{"compound": "PbZnYb", "space_group": "P6₃mc", "system": "(101̄0) facet, 4.1 Å film", "method": "r²SCAN", "work function φ [eV]": 3.65}
{"compound": "GaMn₂Mo", "space_group": "Fm3̄m", "system": "(110) facet, 4.1 Å film", "method": "BEEF-vdW", "remark": "doubtful", "work function φ [eV]": 4.49}
{"compound": "CuPd₂Ca₂", "space_group": "Fdd2", "system": "(100) facet, 9.6 Å film", "method": "r²SCAN", "work function φ [eV]": 3.26}
{"compound": "Cu₂AuLa", "space_group": "R3m", "system": "(112̄0) facet, 4.3 Å film", "method": "r²SCAN", "work function φ [eV]": 3.85}
{"compound": "SnPdAg₂", "space_group": "P6̄m2", "system": "(112̄0) facet, 4.5 Å film", "method": "r²SCAN", "work function φ [eV]": 4.38}
{"compound": "VNbO4", "space_group": "Cmm2", "system": "(010) surface, 10.0 Å film", "method": "PBEsol", "work function φ [eV]": 4.77}
{"compound": "Ni₄IrSc₅", "space_group": "P4/mmm", "system": "(110) facet, 6.6 Å film", "method": "HSE06", "work function φ [eV]": 3.70}
{"compound": "NiRhSrSb₂", "space_group": "P4/nmm", "system": "(100) facet, 4.5 Å film", "method": "PBEsol", "remark": "doubtful: the k-mesh, or the interpolation on it, may be too coarse", "work function φ [eV]": 3.88}
{"compound": "Ag4Cu", "space_group": "C2/m", "system": "(100) surface, 9.4 Å film", "method": "r²SCAN", "remark": "doubtful: the k-mesh, or the interpolation on it, may be too coarse", "work function φ [eV]": 4.11}
{"compound": "In₂PdLa", "space_group": "Cmcm", "system": "(001) facet, 14.9 Å film", "method": "r²SCAN", "work function φ [eV]": 3.93}
{"compound": "Ag₂Pd₃Pt", "space_group": "P2₁/m", "system": "(100) facet, 7.9 Å film", "method": "r2SCAN+SOC", "work function φ [eV]": 5.11}
{"compound": "PdNb₈", "system": "slab cut parallel to the (001) plane, about 14 Å thick ({110} on the underlying cubic axes), with Zr for the outermost Nb", "method": "HSE06", "work function φ [eV]": 4.42}
{"compound": "CaYAgAl", "space_group": "F-43m", "system": "(110) surface, 5.1 Å film", "method": "r²SCAN", "work function φ [eV]": 3.19}
{"compound": "SnGe₂Te₆", "space_group": "C2/c", "system": "(110) facet, 8.7 Å film", "method": "MS1", "work function φ [eV]": 5.21}
{"compound": "Ca4IrCu", "space_group": "C2/c", "system": "(001) surface, 5.3 Å film", "method": "HISS", "work function φ [eV]": 2.55}
{"compound": "ThCr2Si2-type BaRh2As2", "space_group": "I4/mmm", "system": "(101) surface, 3.8 Å film", "method": "r²SCAN", "work function φ [eV]": 4.32}